Calculated properties

formula & case & theory & remark & isotropic ¹¹⁵In HFCC [MHz] & A$_{min}$(¹¹⁵In) (hyperfine principal value of smallest magnitude) [MHz] & middle eigenvalue of the In-115 hyperfine matrix (ordered by magnitude) [MHz] & largest-magnitude eigenvalue of the In-115 hyperfine matrix [MHz] \\
\hline
amorphous InGaZnO4 & In atom (neighbours O at 2.08, 2.10, 2.16, 2.20 and 2.25 Å; nearest metal Ga at 2.92 Å; 5.0 Å from the defect) at an O vacancy (charge +1; the missing O was bonded to 3 In; nearest metals In at 1.9 Å, In at 2.0 Å, In at 2.2 Å, Zn at 3.1 Å and In at 3.2 Å) & DFT-r2SCAN & not checked against measurements; a learned potential made the glass; it may ionize in a larger cell; this method's Ga and In couplings were 30 to 70% too small in two measured radicals; the isotropic part lacks core polarization; this form is never the stable one in HSE06 & 140 & 138 & 138 & 143 \\